We ran rev-vdW-DF2 on the band of the umbrella of CH3 bonded to three Ru (one mode per cell) at the reacting site after the step OMe* → O* + CH3* (earlier: OMe is adsorbed alone) on clean Ru(0001) (cell area 1.0 nm²) (remark: such values missed their lab check in r2SCAN+rVV10; the product may have lower forms) and found that its harmonic vibrational wavenumber ν̃ is 1165 cm⁻¹.
We ran HSE06 at r2SCAN's lattice on the V_Ga–Si_Ga complex in wurtzite GaN in P63mc (charge -1, C1 symmetry, local vibrational mode: the 3rd highest of 6 found about its light atoms, mainly a stretch of N-Si) (remark: the defect has a further local mode, which wasn't calculated; may lie within the host's longitudinal optical band) and found that its ω_harm is 761 cm⁻¹.
We ran rev-vdW-DF2 on the band of the O-H stretch of hydrogen-bonded OH bonded to two Al and Ti (the lower in wavenumber of 2 such; one mode per cell) at the reacting site after the step O-SiMe3* + TiCl4 → O-TiCl3* + SiMe3Cl (earlier: SiMe3(NMe2) binds at O-H and loses NMe2 as HNMe2) on OH-terminated α-Al2O3(0001) with 15.3 bridging OH nm⁻² (cell area 1.4 nm²) (remark: such values missed their lab check in r2SCAN+rVV10; the product may have lower forms) and found that its harmonic vibrational wavenumber ν̃ is 3260 cm⁻¹.
When the P_C–Mg_Si complex in 4H-SiC (4H polytype, charge -1, C3v symmetry, local vibrational mode: the 3rd highest of 5, mostly of atoms other than the defect's Mg, 2-fold degenerate, in a phonon gap) is calculated with r2SCAN meta-GGA (remark: its lab check passed, but had no case like this), the ω_harm is 716 cm⁻¹, the ω_harm (reduced displacement set for functional comparison) is 718 cm⁻¹ and the harmonic vibrational wavenumber after ²⁴Mg → ²⁶Mg substitution of the defect Mg atom is 714 cm⁻¹.
We ran HSE06 at r2SCAN's lattice on Mg on Hf's site next to N on O's site in HfO2 in Pca21 (charge +3, at a 3-fold site of O, C1 symmetry, local vibrational mode: the highest of 3) (remark: its lab check passed, but had no case like this) and found that its ω_harm is 1419 cm⁻¹.
When the band of the C-H stretch of CH3 bonded to Mo and Si (the 2nd highest in wavenumber of 3 such; one mode per cell) at the reacting site after the step SiHMe3 → SiMe3* + H* on clean Mo(110) (cell area 1.1 nm²) is calculated with DFT (PBEsol) (remark: such values missed their lab check in r2SCAN+rVV10; the product may have lower forms), the harmonic vibrational wavenumber ν̃ is 2445 cm⁻¹.
We ran r2SCAN+rVV10 on a gain peak (mostly the umbrella of CH3 bonded to Si) in the infrared difference spectrum (after less before, reacting groups only, field normal to the surface, 20 cm-1 line width) of the step O-H* + SiMe3(NMe2) → O-SiMe3* + HNMe2 on GaAs(110) fully covered with Ga–OH and As–H groups (one adsorbate per top-layer Ga or As) (cell area 1.4 nm²) (remark: the product may have lower forms) and found that its harmonic vibrational wavenumber ν̃ is 1265 cm⁻¹.
We ran PBEsol at r2SCAN's lattice on the V_O–Si_La complex in hexagonal La2O3 (charge +3, at a 4-fold site of O, 6-fold site of O and a 4-fold site of O, C1 symmetry, local vibrational mode: the highest of 4) (remark: its lab check passed, but had no case like this) and found that its ω_harm is 818 cm⁻¹.